DFT results

formula  space group  system  method  remark  result
chalcopyrite BeSiN2  -  -0.75% biaxial strain in the (100) plane  PBEsol on HSE06 bands + spin-orbit coupling  doubtful  μn (directional avg., T = 300 K) 1439 cm²/(V s); electron mobility μn (avg. in strained plane, T = 300 K) 1294 cm²/(V s)
InB3N4  P-43m, No. 215  +2% biaxial strain in the (111) plane  PBEsol on HSE06 bands + spin-orbit coupling  -  μn (directional avg., T = 300 K) 49.52 cm²/(V s); electron mobility μn (avg. in strained plane, T = 300 K) 46.32 cm²/(V s); electron mobility perpendicular to the strained plane at 300 K 55.91 cm²/(V s)
Sc2InN3  P-3m1, No. 164  -2.4% biaxial strain in the (0001) plane  PBEsol on HSE06 bands + spin-orbit coupling  -  μn (directional avg., T = 300 K) 257.8 cm²/(V s); electron mobility μn (avg. in strained plane, T = 300 K) 275.8 cm²/(V s); electron mobility perpendicular to the strained plane at 300 K 221.8 cm²/(V s); directionally averaged hole mobility at 300 K 285.3 cm²/(V s); average hole mobility in the strained plane at 300 K 360.3 cm²/(V s); p-type carrier mobility at 300 K, perpendicular to the plane of applied strain 135.3 cm²/(V s)
GaAl2As2Sb  I-4m2, No. 119  -  PBEsol on HSE06 bands + spin-orbit coupling  -  μn (directional avg., T = 300 K) 714.3 cm²/(V s); 300 K electron mobility parallel to the basal plane 784.6 cm²/(V s); 300 K electron mobility along the crystallographic c-axis 573.8 cm²/(V s); directionally averaged hole mobility at 300 K 568.0 cm²/(V s); basal-plane μp at 300 K 668.9 cm²/(V s); μh (∥ c, 300 K) 366.2 cm²/(V s)